[SevenNet-0 (machine-learned potential)] Ta2AgAl5 (space group #123): lowest optical phonon at the zone centre (negative if imaginary) = 45.07 cm⁻¹